First-principles data

Calculations on rhombohedral ScNaS$_2$ [R$\bar{3}$m, #166] with r²SCAN yield a crystallographic density D$_x$ of 2.73 g/cm³, an energy relative to competing phases of -168 meV atom⁻¹ and a cohesive energy per atom of 4.77 eV/atom.
With r²SCAN, we obtain for the (100) surface of PrOs4B4 [P42/n] a vacuum work function of 5.09 eV.
Calculations on Ba2Te4Th [Pbam, no. 55] with r²SCAN+rVV10 yield a crystallographic density D$_x$ of 5.87 g/cm³, an energy relative to competing phases of 21 meV atom⁻¹ and a cohesive energy per atom of 4.79 eV/atom.
With r²SCAN, we obtain for rhombohedral In$_6$Er$_7$Tl$_3$O$_{24}$ [R$\bar{3}$, #148] a dimensionless Fröhlich parameter α (electrons) of 1.20, an E$_b$ of the large electron polaron of 79.6 meV, an effective mass of the large electron polaron of 0.381 m0, a mode-averaged longitudinal polar-optical phonon energy of 65 meV, a high-frequency relative permittivity used in polaron modelling of 4.39 and a static dielectric constant ε$_0$ in the Fröhlich polaron model of 12.7.
With r²SCAN, we obtain for rhombohedral AlInTe$_2$ [R3m, #160] a cell volume per atom of 34.9 A^3/atom.
With r²SCAN, we obtain for the (001) face of orthorhombic MoTa [Cmmm, #65] an E$_{surf}$ of 2.95 J/m^2.
Calculations on cubic Zr$_2$AlS$_4$ [Fd$\bar{3}$m, #227] with r²SCAN, from the optical spectrum yield a plasma frequency of the conduction electrons of 3.13 eV.
Calculations on Pb3GeTe3S [R3m] (temperature: 300, bands: hse06, carriers: holes, doping: 19) with AMSET without the carriers' screening of phonons (r²SCAN's bands fitted to HSE06's, with spin-orbit coupling) yield a S (AMSET, p = 10¹⁹ cm⁻³, T = 300 K) of 246 uV/K, a peak thermoelectric power factor (PF) for holes calculated with AMSET at 300 K of 13.2 μW/(cm K²), an AMSET best-axis power factor S²σ at optimal hole doping at 300 K of 13.8 μW/(cm K²), a ratio of the maximum p-type power factor along the best axis to the worst-axis power factor at the same carrier concentration (AMSET, 300 K) of 1.0 and a figure of merit zT at 300 K and optimal hole doping, using an assumed value of κ$_l$ of 0.20.
With r²SCAN, we obtain for orthorhombic GeTaS$_3$ [Pnma, #62] a bulk modulus B of 24 GPa.
With r²SCAN, we obtain for orthorhombic BaN$_2$ [Pbcn, #60] a crystallographic density D$_x$ of 4.58 g/cm³, an energy relative to competing phases of 109 meV atom⁻¹, a cohesive energy per atom of 4.44 eV/atom and a DOS(E$_F$) of 0.22 per eV per atom.
With HSE06, with r²SCAN's spin-orbit correction, we obtain for monoclinic YSbO$_4$ [P2/c, #13] (wavelength: 193, thickness: 1000, diameter: 30, bias: 2, gap: HSE06, bands: semilocal) a computed band gap energy E$_g$ of the photodiode material of 4.40 eV.
Calculations on Cu2Be4SiO8 [P42/mcm] with r²SCAN+U, with HSE06's ε∞ yield a frequency of the highest optical mode at the Γ point (LO–TO splitting included) of 1101 cm⁻¹ and a width of the range with a negative dielectric constant within the 770–1250 cm⁻¹ window of 64 cm⁻¹.